Computed values

MGGAC run on KAu₂P in I4̄2d, No. 122, under biaxial strain of -1.5% in the (001) plane finished: calculated minimum direct band gap = 1.075 eV